Formula & Space group & System & Theory & Remark & Result \\
\hline
intermetallic Pd$_2$Ag$_2$Zn & I4/mmm, #139 & - & SG4 & - & average DOS within approximately ±0.4 eV of the Fermi level 0.269 states/eV per atom \\
intermetallic YRh$_2$Pt & C2/m, #12 & platinum-site aluminum (AlPt) (site 1 of 2), 1 in every 9 substituted & HSE06 & - & average DOS within approximately ±0.4 eV of the Fermi level 0.486 states/eV per atom \\
intermetallic Au$_{13}$Cu$_3$ & Amm2, #38 & - & vdW-DF3-opt2 & - & average DOS within approximately ±0.4 eV of the Fermi level 0.296 states/eV per atom \\
TiNb$_3$C$_2$P$_2$ & P3m1, #156 & phosphorus-site sulfur (SP) (next to 3 Nb and 3 Ti), 1 in every 8 substituted & HSEsol & - & average DOS within approximately ±0.4 eV of the Fermi level 0.240 states/eV per atom \\
Ti8CuNi2Pt & I4/mmm & - & LDA & - & average DOS within approximately ±0.4 eV of the Fermi level 0.865 states/eV per atom \\
strontium calcium technetium oxide (Sr$_2$CaTcO$_6$) & I4/m, #87 & - & HSE06 & - & average DOS within approximately ±0.4 eV of the Fermi level 0.436 states/eV per atom \\
AlB2-type NbB$_2$ & P6/mmm, #191 & - & SG4 & - & average DOS within approximately ±0.4 eV of the Fermi level 0.332 states/eV per atom \\
intermetallic W$_6$IrCo & Pm-3, #200 & neutral antisite iridium on the tungsten sublattice (IrW), 32-atom simulation cell & PBEsol & - & average DOS within approximately ±0.4 eV of the Fermi level 0.995 states/eV per atom; net spin magnetic moment per cell 0.000 Bohr magnetons; largest on-site spin moment 0.000 Bohr magnetons \\
WAl12 & Im-3 & Rh substituting for W, 1 in 4 & HSE06 & doubtful & average DOS within approximately ±0.4 eV of the Fermi level 0.240 states/eV per atom \\
niobium tungsten molybdenum telluride (NbW$_2$MoTe$_8$) & P3m1, #156 & tungsten-site aluminum (AlW) (site 1 of 2), 1 in every 6 substituted & r²SCAN+rVV10 & - & average DOS within approximately ±0.4 eV of the Fermi level 0.482 states/eV per atom \\
HfMoAs & P31m & neutral O interstitial, 27-atom cell & r2SCAN & - & average DOS within approximately ±0.4 eV of the Fermi level 0.373 states/eV per atom \\
calcium manganese iron silicide (CaMnFeSi$_2$) & I-4m2, #119 & - & PBEsol+SOC & - & average DOS within approximately ±0.4 eV of the Fermi level 0.616 states/eV per atom; largest on-site spin moment 2.139 Bohr magnetons; largest single-atom μ$_{orb}$ (magnitude) 0.060 Bohr magnetons \\
Ba2SrMg & P4mm & neutral Ba vacancy (12-fold site), 32-atom cell & N12-SX & - & average DOS within approximately ±0.4 eV of the Fermi level 1.109 states/eV per atom \\
intermetallic PdAu$_4$In$_2$ & Cmmm, #65 & neutral gold vacancy (VAu) (site 1 of 2), 28-atom simulation cell & r²SCAN+SOC & - & average DOS within approximately ±0.4 eV of the Fermi level 0.360 states/eV per atom \\
rubidium copper telluride (RbCuTe$_3$) & C2/c, #15 & copper-site palladium (PdCu), 1 in every 6 substituted & HSE06 & - & average DOS within approximately ±0.4 eV of the Fermi level 0.254 states/eV per atom \\
Nb2AlC MAX phase & P63/mmc & Au substituting for Al, 1 in 8 & r²SCAN+rVV10 & - & average DOS within approximately ±0.4 eV of the Fermi level 0.391 states/eV per atom \\
Ti$_8$CO$_4$ & P-4m2, #115 & neutral titanium vacancy (VTi) (next to 3 O), 26-atom simulation cell & HSE06 & - & average DOS within approximately ±0.4 eV of the Fermi level 0.436 states/eV per atom \\
intermetallic Mg$_4$TiIn & Amm2, #38 & - & AM05 & - & average DOS within approximately ±0.4 eV of the Fermi level 0.840 states/eV per atom; spin polarization P close to the Fermi level 10.17 %; largest on-site spin moment 0.940 Bohr magnetons \\
copper manganese germanide (CuMn$_2$Ge$_2$) & Pmma, #51 & neutral interstitial carbon (C$_\text{i}$), 30-atom simulation cell & BEEF-vdW & - & average DOS within approximately ±0.4 eV of the Fermi level 0.585 states/eV per atom; spin polarization P close to the Fermi level -0.35 %; net spin magnetic moment per cell 23.66 Bohr magnetons; largest on-site spin moment 2.548 Bohr magnetons \\
silver indium antimonide (Ag$_6$InSb) & P-6m2, #187 & - & r2SCAN & - & average DOS within approximately ±0.4 eV of the Fermi level 0.279 states/eV per atom \\
titanium tantalum niobium carbide (TiTa$_2$NbC$_4$) & P4mm, #99 & tantalum-site molybdenum (MoTa) (site 1 of 2), 1 in every 8 substituted & optPBE-vdW & - & average DOS within approximately ±0.4 eV of the Fermi level 0.339 states/eV per atom \\
intermetallic Hf$_5$Al & P-62m, #189 & - & LAK & - & average DOS within approximately ±0.4 eV of the Fermi level 0.638 states/eV per atom \\
palladium tin silicide (Pd$_5$SnSi) & P4/mmm, #123 & neutral palladium vacancy (VPd) (12-fold site), 28-atom simulation cell & r²SCAN+rVV10 & - & average DOS within approximately ±0.4 eV of the Fermi level 0.234 states/eV per atom \\
magnesium ruthenium boride (MgRu$_2$B$_2$) & P4/mbm, #127 & ruthenium-site cobalt (CoRu), 1 in every 12 substituted & r2SCAN & - & average DOS within approximately ±0.4 eV of the Fermi level 0.349 states/eV per atom \\